Calculated properties

Compound; Space group; Case; Method; Remark; Electron effective mass m* [m_0]; experimental value
strontium diiodide; Fm-3m; (001) in-plane biaxial strain of -1.5%; PBE+D3(BJ); doubtful; 0.52; -
ordered InCl0.5Br0.5; R-3m; -; PBEsol; doubtful; 0.23; -
ScIn2YN4; C2/m; -; LDA; -; 0.20; -
ordered Mg0.5Zn0.25Hg0.25S0.25Te0.75; Pmm2; -; GLLB-SC; -; 0.15; -
ordered Mg0.2Cd0.8Te; Imm2; -; LDA; -; 0.06; -
Ca2BiTaO6; I4/m; -; PBE; -; 0.65; -
titanium(IV) oxide-II; -; -; LDA; doubtful; 1.91; TiO2 (anatase, I41/amd): electron mass = 1 m_e (smallest effective mass, slightly oxygen-deficient)
ordered AlTe0.25Se0.5S0.25; P3m1; -; PBE+D3(BJ); -; 0.47; -
arsenopyrite (iron arsenide sulfide); -; biaxially strained by -4.5% in the (100) plane, cell otherwise fixed; LDA; doubtful; 2.27; -
Zn2HfPbO6; R3; -; PBE; -; 0.27; -
Ba3Ti2PbO9; Amm2; -; mBJ; -; 0.53; -
CsCdF2I; Pmmm; biaxially strained by +1% in the (001) plane, cell otherwise fixed; PBE+D3(BJ); -; 0.35; -
ordered InGa0.5Al0.5O3; R3; P = 8 GPa; RPBE; -; 0.25; -
α-zirconium nitride bromide; -; -; LDA (VWN); doubtful; 0.45; -
antifluorite diberyllium carbide; -; -0.75% [111] uniaxial strain; PBEsol; -; 0.30; -
AlB5N6; P-62m; -; r2SCAN+D3(BJ); doubtful; 0.77; -